First-principles data

clean (110) facet of W, reaction Mo(C6H6)2 → C12H11Mo* + H* (by C-H scission) at a full inhibitor layer of butanethiol (bound by BuSH → C4H9* + S* + ½ H2; 2.7 per nm²), less one molecule per cell,, 1.48 nm² slab cell, gas phase at 10 Pa by transition-state theory on rev-vdW-DF2//r2SCAN+rVV10 (remark: not checked against measurements; a higher saddle may lie on the way; a spectator ligand has slipped on or left its metal; an unconfirmed saddle; other bonds change too; the inhibitors move aside, over an unknown barrier; with estimated vibrations) → log10(k_−1/s⁻¹) for the reverse step at 250 °C 6.7
O on Se's site in free-standing monolayer 1T-PtSe2 by HSE06 (remark: such values missed their lab check) → (0/-) charge transition level above the VBM 2.16 eV, (0/-) charge transition level below the CBM -0.18 eV, vacuum-aligned ε(0/-1) -3.97 eV
rock-salt magnesium monoxide, Zr(Mg), most stable geometry for each charge state by HSE06 (remark: not checked against measurements) → defect relaxation volume for q = 0 10.3 Å^3
rutile TiO2 with 1 Si for Ti in 8 formula units, (101) film clamped to the lattice of IrO2, space group P-1 by LDA (remark: not checked against measurements) → elastic strain energy relative to the stress-free state 4.4 meV per formula unit, avg. in-plane stress (tensile +, compressive −) 0.6 GPa, in-plane misfit strain from the basal lattice constant (tensile positive) -1.48 %, strain applied to the film plane via the c lattice parameter (tension positive) 8.46 %
gas-phase dissociation WO2Me → W(O)Me + O by CCSD(T)//ωB97X-D3(BJ) (remark: not checked against measurements; some of this molecule's thresholds have a large triples correction) → ΔE_diss(0 K) 7.46 eV
gas-phase reaction Al(CH2SiMe3)Cl2 → AlCl2 + CH2SiMe3 by a collision-limit estimate on ωB97M(2)//PBE0-D3(BJ) (remark: not checked against measurements) → upper limit of log10 k∞ (k∞ in s⁻¹) at 200 °C -20.0, upper limit of log10 k∞ (k∞ in s⁻¹) at 300 °C -13.0, upper limit of log10 k∞ (k∞ in s⁻¹) at 400 °C -8.1
diamond cubic elemental silicon (Fd-3m), Ge(Si)-Co(i) complex, charge +1, spin 1, about C2v symmetry by r2SCAN on HSE06 geometries → spin population summed over all Co atoms 1.65 electrons, spin population summed over all Ge atoms -0.01 electrons, spin population summed over all Si atoms 0.36 electrons
amorphous Al2O3 with 7.2 OH/nm², reaction GeH4 → GeH3* + H*, 1.11 nm² of surface per supercell by optB88-vdW//r2SCAN+rVV10 (remark: not checked against measurements; one patch of a glass that a learned potential made; the slab has a lower form) → reaction energy with the products still adsorbed, referenced to the separated reactants 0.64 eV
a-InGaZnO4, O atom (bonded to 2 In and 2 Zn; 3.18 Å from the defect) at an O vacancy holding one H (charge +1; as H on metal; the missing O was bonded to 2 Ga and 1 Zn; nearest metals Ga at 1.9 Å, Zn at 2.4 Å, Ga at 2.9 Å, Ga at 3.0 Å and In at 3.5 Å) by HSE06 on r2SCAN geometries (remark: such values missed their lab check; a learned potential made the glass) → NQCC C_Q for ¹⁷O 2.25 MHz
gaseous IrF(CO)3, name: tricarbonylfluoroiridium by ωB97M-V//ωB97X-D3(BJ) (remark: not checked against measurements) → vertical IP 9.14 eV, adiabatic ionisation energy 8.90 eV, vertical electron affinity (VEA) 1.14 eV, EA_adiab 1.35 eV, vertical photodetachment energy of the anion 1.51 eV
orthorhombic antipolar HfO2 (space group No. 61, Pbca) containing strontium on 6.25% of its cation sites and charge-balancing oxygen vacancies on 3.12% of its O sites, zero pressure, one Hf30Sr2O62 SQS by PBEsol (remark: not checked against measurements) → ΔE relative to the polar Pca2_1 phase -22.9 meV per formula unit
gas-phase ion-pair formation e⁻ + Me-amd → CH3NCCH3⁻ + NMe⁺ (rearranged) + e⁻, parent molecule: the neutral radical of the N,N'-dimethylacetamidinato ligand by PBE0-D3(BJ)//ωB97X-D3(BJ) (remark: not checked against measurements) → thermochemical reaction threshold ΔE(0 K) 10.65 eV
isolated neutral Rb–Ru diatomic system, interaction energy as a fraction of the bare internuclear repulsion, lowest state identified by scalar-relativistic r2SCAN (remark: not checked against measurements) → screening function at r = 0.7 Å 0.0238, screening function at r = 0.8 Å 0.0169, screening function at r = 0.9 Å 0.0118, screening function at r = 1 Å 0.00813, screening function at r = 1.1 Å 0.00562, screening function at r = 1.2 Å 0.00389
Ti(C5Me5)(OMe)3 adsorbed on bare Cu(111), adsorbed as the whole molecule, 0.67 per square nanometre by r2SCAN+rVV10 → net Bader charge of the adsorbate -0.07 e, adsorption-induced work function change -1.32 eV
zinc-blende SiGe, Vac(Si), chemically ordered alloy, total spin moment of 1 μ_B in the +1 charge state and 0 μ_B in the 0 charge state by DD-r2SCAN (remark: the spin is unsure) → generalised configuration coordinate offset ΔQ between the +1 and 0 charge states 5.39 amu^½ Å, peak atomic displacement for the +1/0 charge-state pair 0.25 Å
the reaction Al(CH3CH(CH2)CH3)3Br* → Al(CH3CH(CH2)CH3)2Br* + CH3CH(CH2)CH3* on Al-terminated γ-TiAl(110) by optB88-vdW//rev-vdW-DF2 (remark: the same calculation in rev-vdW-DF2 missed its lab check; no saddle was found on the path) → top of the proposed energy profile, referenced to the adsorbed reactant 0.43 eV
Σ53 (6-41)[11-2] symmetric tilt grain boundary in CsCl-type IrAl by RPBE (remark: not checked against measurements) → γGB 1.375 J/m^2
Mo-substitutional Rh in freestanding ML 2H-MoS2 by dielectric-dependent range-separated hybrid r2SCAN → preferred charge state when the Fermi level lies at the middle of the band gap 0.00 e, upper limit of the stable charge-state range 2 e, stable charge state, min. -1 e
the gas-phase silylation Si(OCH3)4 + Si2H6 → CH3OSi(OCH3)(SiH3)OCH3 + SiH3OCH3 by ωB97X-D3(BJ) → Si-Si distance (new bond in the first product) 2.33 Å, Si-Si Mayer bond order (new bond in the first product) 0.94, q(Si) at the reaction center of product 1 (Hirshfeld) 0.42 e, Si-O distance (new bond, second product) 1.65 Å, Mayer's bond order for the new silicon-oxygen bond in the second-listed product 1.13, charge on the silicon centre in the second product by Hirshfeld partitioning 0.38 e
ordinary-density a-SiO2 constructed with a bond-switching algorithm, one H2 molecule, min.-energy site, 1 cell, d(center–nearest atom) = 2.81 Å in pristine glass, min. contact d(H···O) = 2.57 Å by r2SCAN on r2SCAN+rVV10 geometries (remark: not checked against measurements; the glass is a bond-switching model) → binding energy of the dissolved species in the host (free gas as zero, negative if bound) -0.02 eV
rocksalt-TaC(001)/fcc-Rh(111) interface, layers listed bottom to top, 3:5 commensurate supercell, up to 2.2% strain, close-packed directions misaligned by 14° between successive crystals by PBEsol + SOC + Landauer transport (remark: the same calculation in r2SCAN missed its lab check on sharp joins of pure metals; an idealized interface) → specific resistance (resistance × area) 1.31 fΩ m², mean probability of reflection for electrons arriving from the underlying TaC 48.4 %, average probability that an electron coming from the upper Rh is reflected 78.0 %, Landauer conductance per unit area 0.4805 ×10¹⁵ S/m²
one Hf atom on free-standing graphene with a four-atom hole (one C and its three neighbours) whose 6 rim atoms each carry one H by RPBE on r2SCAN+rVV10 geometries (remark: the same calculation in r2SCAN+rVV10 missed its lab check) → saddle-point energy for passing through, measured from the free-atom limit -2.17 eV, energy relative to an adatom on the pristine sheet at the transition state for passing through -1.28 eV
dissociative electron attachment to gas-phase SnCl3(OH) producing SnCl3⁻ and OH by CCSD(T)//ωB97X-D3(BJ) (remark: not checked against measurements) → thermochemical reaction threshold ΔE(0 K) -0.41 eV
acetylacetone (enol) adsorbed on bare bixbyite In2O3(111), coverage 0.56 per nm², reacted: split into C5H7O2 (on In) and H (on O), 1 O-H bond opened by HSE06-D3//r2SCAN+rVV10 (remark: other products may be lower) → reactive adsorption energy from the gas (negative if exothermic) -2.65 eV
gas-phase reaction HfCl3(OAc) → HfCl3 + OAc by ωB97M-V//PBE0-D3(BJ) (remark: not checked against measurements) → BDE_298 551.2 kJ/mol, ΔG (298 K, 1 bar) 497 kJ/mol, ΔG (500 K, 1 bar) 459 kJ/mol, ΔG (700 K, 1 bar) 422 kJ/mol
reaction Al(CH3CH(CH2)CH3)(acac)* → Al(CH3CH(CH2)CH3)* + acac* on Al-terminated θ-CuAl2(001), acac: acetylacetonate by harmonic transition-state theory on rev-vdW-DF2 (remark: this method missed its lab check on barriers; the surface itself rearranges; DFT didn't follow the whole path) → log10(k_rev/s⁻¹) at 300 °C, per site at unit coverages 9.4
Pt(111) with 0.9 O per nm² on its terrace, etch step *Pt + *O → PtO(g) (the Pt is an adatom, and takes O from the terrace), 1.07 nm² cell by r2SCAN+rVV10 (remark: its electronic state is in doubt; the open-shell product is less sure) → ΔZPE of reaction with the products at infinite separation -0.05 eV
NaCl-type MgO with 5 Be substituted for Mg per 16 formula units, most favorable arrangement found, cell and ions relaxed, space group P1, referred to pseudo-cubic axes a ≤ b ≤ c by r2SCAN+rVV10 (remark: not checked against measurements; the rock-salt cell is probably only metastable) → a 4.132 Å, lattice constant b 4.135 Å, lattice parameter c 4.182 Å, cell volume per formula unit 17.83 Å^3, maximum deviation of the cell angles from 90° 2.3 degrees
reaction Ru(CH3)Cp(CO)2* → RuCp(CO)2* + CH3* on Ru(0001) by r2SCAN+rVV10//rev-vdW-DF2 (remark: this method puts whole depositions too far uphill) → reaction energy relative to isolated adsorbed species, without coadsorbate interactions -1.36 eV
SiO2 on 4H-SiC(11-20), mean line of the regular Si atoms inside the 4H-SiC in a stack by PBEsol on HSE06 geometries (remark: one small model of the interface; the frozen core made Si's shifts 12% too large in test molecules) → standard deviation of the site-resolved initial-state Si 2p XPS shifts 0.04 eV
reaction [Ba(H2O)9]²⁺ + C2H6O7P2²⁻ ⇌ [Ba(C2H6O7P2)(H2O)6] + 3 H2O in aqueous solution, ligand, in any protonation state: 1-hydroxyethane-1,1-diphosphonate by PBE0-D3(BJ)/SMD//B3LYP-D4 with no outer waters (remark: the same calculation in ωB97M-V/SMD missed its lab check; the method's mean absolute error on like measurements is 8.8 log units) → log10 of the stability constant at 25 °C 9.8
an isolated pair of neutral Ba and Ir atoms, lowest electronic state found, head-on collision, by centre-of-mass energy by scalar-relativistic ωB97M-V (remark: not checked against measurements) → internuclear separation at closest approach for E = 300 eV 1.021 Å, internuclear separation at closest approach for E = 1000 eV 0.770 Å, internuclear separation at closest approach for E = 3000 eV 0.568 Å